{"formula": "Pd4NiCuSn2", "sg": "Pmmm", "case": "neutral vacancy on the Sn sublattice, simulation box of 32 atoms", "xc": "r2SCAN meta-GGA", "remark": "doubtful: the average over energy may be far from the value at the Fermi level itself, and can even change the other way", "density of states within about 0.4 eV of the Fermi level [states/eV per atom]": 0.409}
{"formula": "Ca2Ni4InSb3", "sg": "P-4m2", "case": "neutral Sb on the Ni site (site 2 of 3), simulation box of 30 atoms", "xc": "MS-PBEl", "density of states within about 0.4 eV of the Fermi level [states/eV per atom]": 0.454}